DFT results

CuSO4 (#31) / GGA-PBEsol / computed band gap 0.0 eV
Ge3SeTe2 (#12), at 4 GPa / GGA-PBEsol / computed band gap 0.0 eV